Computed values

## (11-20) Al1 Bi1 Cd1 Te1 surface in R3m
r²SCAN results
remark: on (11−20), next to Al and Bi
r2SCAN H2(g) dissociative chemisorption barrier: 0.981 eV
r2SCAN final-state (FS) energy of H2 split into neighbouring adsorbates: 0.19 eV
r2SCAN TS energy for H2 dissociation relative to the gas-phase molecule and clean surface: 0.98 eV

## (11-21) Al1 Mg1 Y1 surface in P-62m
the study of a molecule's splitting in DFT (r²SCAN, on a path from the gas that only a learned potential relaxed) results
remark: on the MgAl side of (11−21)
r2SCAN H2(g) dissociative chemisorption barrier: 0 eV

## (110) La1 Ni1 Sn2 surface in Cmcm
r²SCAN results
remark: on (110), next to La and Sn
r2SCAN H2(g) dissociative chemisorption barrier: 0.064 eV
r²SCAN barrier height ΔE‡ for dissociating adsorbed H2: 0.21 eV
r2SCAN TS energy for H2 dissociation relative to the gas-phase molecule and clean surface: 0.06 eV
r2SCAN final-state (FS) energy of H2 split into neighbouring adsorbates: -0.14 eV

## Cu2HgGeSe2S2 in C2, (-111) surface
r²SCAN results
remark: on the CuS side of (−111), next to Hg and S
r2SCAN H2(g) dissociative chemisorption barrier: 0.717 eV
r2SCAN TS energy for H2 dissociation relative to the gas-phase molecule and clean surface: 0.72 eV

## (100) Ag7 In2 Mg3 surface in I4/mmm
r²SCAN results
remark: on (100), nearest to Ag
r2SCAN H2(g) dissociative chemisorption barrier: 0.857 eV
r2SCAN final-state (FS) energy of H2 split into neighbouring adsorbates: 0.08 eV
r2SCAN TS energy for H2 dissociation relative to the gas-phase molecule and clean surface: 0.86 eV

## (100) Ni1 Sb1 Se1 surface in P213
r²SCAN results
remark: on (100), next to Ni and Se
r2SCAN H2(g) dissociative chemisorption barrier: 0.719 eV
r2SCAN final-state (FS) energy of H2 split into neighbouring adsorbates: 0.65 eV
r2SCAN TS energy for H2 dissociation relative to the gas-phase molecule and clean surface: 0.72 eV

## (100) As1 Sc5 Se4 surface in Immm
r²SCAN results
remark: on (100), with the saddle 0.26 eV below the gas
r2SCAN H2(g) dissociative chemisorption barrier: 0 eV

## Li3Ga2 in R-3m, (11-20) surface
r²SCAN results
remark: on (11−20), next to Ga and Li
r2SCAN H2(g) dissociative chemisorption barrier: 0.529 eV
r2SCAN TS energy for H2 dissociation relative to the gas-phase molecule and clean surface: 0.53 eV
r2SCAN final-state (FS) energy of H2 split into neighbouring adsorbates: -0.75 eV

## (001) Cu2 Hg1 S1 Se3 Sn1 surface in Cm
r²SCAN results
remark: on the first side of (001), next to Cu and S
r2SCAN H2(g) dissociative chemisorption barrier: 1.519 eV
r2SCAN final-state (FS) energy of H2 split into neighbouring adsorbates: 1.41 eV
r2SCAN TS energy for H2 dissociation relative to the gas-phase molecule and clean surface: 1.52 eV

## Sr2Bi2Se5 in P-3m1, (0001) surface
r²SCAN results
remark: on (0001), next to Bi and Se
r2SCAN H2(g) dissociative chemisorption barrier: 1.486 eV
r2SCAN final-state (FS) energy of H2 split into neighbouring adsorbates: 1.49 eV
r2SCAN TS energy for H2 dissociation relative to the gas-phase molecule and clean surface: 1.49 eV

## (10-10) N2 Tl1 Y3 surface in P63/mmc
the study of a molecule's splitting in DFT (r²SCAN, on a path from the gas that only a learned potential relaxed) results
remark: on (10−10)
r2SCAN H2(g) dissociative chemisorption barrier: 0 eV

## TiMo8 in I4/mmm, (110) surface
r²SCAN results
remark: on the Mo side of (110), with the saddle 0.39 eV below the gas
r2SCAN H2(g) dissociative chemisorption barrier: 0 eV

## (110) Ca2 O4 Ti1 surface in P4122
r²SCAN results
remark: on (110), next to Ca and O
r2SCAN H2(g) dissociative chemisorption barrier: 0.042 eV
r²SCAN barrier height ΔE‡ for dissociating adsorbed H2: 0.19 eV
r2SCAN TS energy for H2 dissociation relative to the gas-phase molecule and clean surface: 0.04 eV
r2SCAN final-state (FS) energy of H2 split into neighbouring adsorbates: -0.21 eV

## (0001) N3 W2 surface in P63/mmc
r²SCAN results
remark: on (0001), nearest to N
r2SCAN H2(g) dissociative chemisorption barrier: 0.725 eV
r2SCAN TS energy for H2 dissociation relative to the gas-phase molecule and clean surface: 0.72 eV

## (31-1) C3 Hf2 Ta2 surface in C2/m
r²SCAN results
remark: on (31−1), with the saddle 0.16 eV below the gas
r2SCAN H2(g) dissociative chemisorption barrier: 0 eV

## (010) ordered Mg0.25Zn0.75O surface in Pmc21
r²SCAN results
remark: on (010), nearest to O and Zn
r2SCAN H2(g) dissociative chemisorption barrier: 0.044 eV
r²SCAN barrier height ΔE‡ for dissociating adsorbed H2: 0.19 eV
r2SCAN TS energy for H2 dissociation relative to the gas-phase molecule and clean surface: 0.04 eV